{"formula": "Ag₂ZnSiSO₃", "sg": "Pc, monoclinic", "xc": "DFT (LDA)", "remark": "doubtful: it includes the strain energy of another functional's geometry", "ΔE_mix vs. Pc Ag₂ZnSiO₄ and Pc Ag₂ZnSiS₄ [meV/atom]": 3.269}